compound  symmetry  method  result
SrGaSb  Pnma  r2SCAN+rVV10  Sr 4d PDOS at EF (states/eV/Sr atom) 0.021; Ga 4s PDOS at EF (states/eV/Ga atom) 0.042; Ga 4p PDOS at EF (states/eV/Ga atom) 0.048; Sb 5s PDOS at EF (states/eV/Sb atom) 0.001; Sb 5p PDOS at EF (states/eV/Sb atom) 0.045
Rb6ZnFeO5  Cm, #8  r2SCAN+U  theoretical Eg^dir 1.71 eV
FrBiCdCl6  P312, #149  r2SCAN+rVV10  dNN(Cd–Cl) 2.64 Å; dNN(Bi–Cl) 2.72 Å; dNN(Fr–Cl) 3.51 Å
Ni2V3W(PO4)6  P1, #1  HSE06  maximum absolute site-projected moment within Ni spheres 1.78 μB; maximum absolute site-projected moment within V spheres 1.52 μB; maximum absolute site-projected moment within W spheres 0.43 μB
In3UCl7  Cm, #8  r2SCAN+U  formation energy per atom -1.48 eV atom⁻¹
NaMnPdO4  Imma, #74  r2SCAN+U  dNN(Mn–O) 1.97 Å; dNN(Pd–O) 2.01 Å; dNN(Na–O) 2.18 Å
Cu3GaAl2Se6  C2, #5  r2SCAN shifted to the HSE06 gap  n∞ 2.63; optical permittivity ε_opt 6.89; real refractive index (589 nm) 2.96; long-wavelength Δn 0.012; birefringence at 589 nm 0.054; direct absorption onset at α = 1 μm⁻¹ 2.03 eV
YCu5S4  Immm, #71  r2SCAN shifted to the HSE06 gap  na(589 nm) 3.33; index of refraction for b-polarized light (589 nm) 3.40; refractive index for 589 nm light polarised parallel to the c-axis 3.09
YCo6Sn6  Immm, #71  r2SCAN  Co-site μ_spin magnitude (incl. SOC) 1.43 μB
Zr6VBi2  P-62m  r2SCAN  net spin moment 0.00 Bohr magnetons per atom
ordered In0.25Ga0.75  Fm-3m, #225  r2SCAN  L* 98; redness (a*) 0.00; CIELAB b* 0.00; C* (CIELAB color) 0.00
La3YbO4Se3  Amm2  r2SCAN  net spin moment 0.00 Bohr magnetons per atom